amorphous-phase InGaZnO4, In atom (bonded to 5 O; to 6 O without the defect; 2.65 Å from the defect) at an O vacancy holding one H (charge +1; as H on metal; the missing O was bonded to 2 In and 2 Zn; nearest metals In at 2.0 Å, Zn at 2.2 Å, Zn at 2.2 Å, In at 2.6 Å and Zn at 3.2 Å)
functional: DFT (r2SCAN)
remark: such values missed their lab check, which had only other elements; a learned potential made the glass
quadrupole coupling constant C_Q of ¹¹⁵In: 177 MHz
EFG asymmetry parameter η: 0.21

amorphous In-Ga-Zn-O (In:Ga:Zn = 2:1:3), In atom (bonded to 7 O; to 6 O without the defect; 3.96 Å from the defect) at interstitial H (charge -1; as a hydroxyl; nearest metals Zn at 2.4 Å, Ga at 2.5 Å, In at 2.7 Å, In at 2.7 Å and In at 2.7 Å)
functional: LAK on r2SCAN geometries
remark: such values missed their lab check, which had only other elements; a learned potential made the glass; metals trap two of the electrons, and in HSE06 such forms are almost never as stable as charge +1; includes a lasting rearrangement of the glass
quadrupole coupling constant C_Q of ¹¹⁵In: -251 MHz

amorphous In-Ga-Zn-O (In:Ga:Zn = 3:1:1), In atom (with a share of the trapped electrons; neighbours O at 2.12, 2.16, 2.18 and 2.57 Å; nearest metal Zn at 2.93 Å; 1.77 Å from the defect) at an O vacancy (charge 0; the missing O was bonded to 2 In and 2 Zn; nearest metals In at 1.8 Å, Zn at 2.0 Å, Zn at 2.1 Å, In at 2.4 Å and Zn at 3.2 Å)
functional: LAK on r2SCAN geometries
remark: such values missed their lab check, which had only other elements; a learned potential made the glass
quadrupole coupling constant C_Q of ¹¹⁵In: 324 MHz
EFG asymmetry parameter η: 0.17

amorphous In-Ga-Zn-O (In:Ga:Zn = 10:1:1), In atom (bonded to 5 O; to 6 O without the defect; 2.62 Å from the defect) at an O vacancy holding two H (charge +2; as one H on metal and a hydroxyl; the missing O was bonded to 3 In and 1 Zn; nearest metals In at 1.9 Å, In at 2.3 Å, Zn at 2.6 Å, In at 2.8 Å and In at 3.4 Å)
functional: DFT (r2SCAN)
remark: such values missed their lab check, which had only other elements; a learned potential made the glass
quadrupole coupling constant C_Q of ¹¹⁵In: 311 MHz
EFG asymmetry parameter η: 0.45